Cu2DyO4Tb (P-3m1) was studied in hybrid DFT (HSE06) (remark: 4f levels left out), where its calculated band gap equals 3.92 eV.
Ba3Fe10O20Sn (C2/m) was studied in hybrid DFT (HSE06), where its calculated band gap equals 3.79 eV.
Within hybrid DFT (HSE06), BaIrO6Os (Imma) is found to have a calculated band gap of 0.28 eV.
PbMn2O6 (P-31m) was studied in r2SCAN+U, where its calculated band gap equals 1.18 eV.
CaCl5CsMn (C2/c) was studied in hybrid DFT (HSE06), where its calculated band gap equals 5.71 eV.
Within hybrid DFT (HSE06), C6H10EuN3O11P2 (C2/c) is found to have a calculated band gap of 2.99 eV.
Within hybrid DFT (HSE06), NpRb2Se6Y2 (C2/m) is found to have a calculated band gap of 2.47 eV.
Within hybrid DFT (HSE06), FKO4SSn (P-1) is found to have a calculated band gap of 4.93 eV.
Within hybrid DFT (HSE06), C16H24CoN6O12 (P-1) is found to have a calculated band gap of 3.82 eV.
When As2Se3 (amorphous) is measured, the optical gap is 1.8 eV (bulk glass). arsenic triselenide (As2Se3) (P2_1/m) was studied in hybrid DFT (HSE06), where its calculated band gap equals 1.01 eV.
Within r2SCAN+rVV10, AlTa3Te6 (Pnma) is found to have a calculated band gap of 0.00 eV.
Within hybrid DFT (HSE06), C17H14N2O4 (P-1) is found to have a calculated band gap of 3.13 eV.
Within hybrid DFT (HSE06), C9H11IO3 (P-1) is found to have a calculated band gap of 5.05 eV.
Within r2SCAN+rVV10, AsBaCa (I4/mmm) is found to have a calculated band gap of 0.00 eV.
FeGeMnV (F-43m) was studied in DFT (r2SCAN), where its calculated band gap equals 0.00 eV.
Within hybrid DFT (HSE06), Rb2LaDySe4 (P2/m) (remark: 4f levels left out) is found to have a calculated band gap of 2.80 eV.
Within DFT (r2SCAN), AlPtTi (P-62c) is found to have a calculated band gap of 0.00 eV.
CaCeAs2 (R-3m) was studied in hybrid DFT (HSE06), where its calculated band gap equals 1.06 eV.
InCr3S5 (C2/m) was studied in hybrid DFT (HSE06), where its calculated band gap equals 1.68 eV.
Within hybrid DFT (HSE06), O12Tb6Tc (R-3) (remark: 4f levels left out) is found to have a calculated band gap of 1.61 eV.
Within hybrid DFT (HSE06), Cs2MgGeS4 (Fddd) is found to have a calculated band gap of 3.91 eV.
Within hybrid DFT (HSE06), SrCa3Sn2 (Pmc21) is found to have a calculated band gap of 0.59 eV.
Within hybrid DFT (HSE06), GdH2IO2 (P2_1/m) is found to have a calculated band gap of 3.75 eV.
Within hybrid DFT (HSE06), Br8CsMoTl2 (P2/m) is found to have a calculated band gap of 0.45 eV.
Cs2I6InTl3 (C2/m) was studied in r2SCAN+rVV10, where its calculated band gap equals 2.56 eV.
K3Na2I5 (Immm) was studied in hybrid DFT (HSE06), where its calculated band gap equals 4.80 eV.
C2CoLi2O6 (P2_1/c) was studied in hybrid DFT (HSE06), where its calculated band gap equals 4.87 eV.
Within r2SCAN+U, BaBr6InNp (P-31c) is found to have a calculated band gap of 2.77 eV.
Within hybrid DFT (HSE06), I6Na3Tm (C2) (remark: 4f levels left out) is found to have a calculated band gap of 4.44 eV.
Within GW (G₀W₀@r2SCAN), SbPO4 (P21/m) is found to have a calculated band gap of 6.62 eV.
Within hybrid DFT (HSE06), Ag4As3Ba2Sb (P-4m2) is found to have a calculated band gap of 0.00 eV.
NaWF5 (C2/c) was studied in hybrid DFT (HSE06), where its calculated band gap equals 2.59 eV.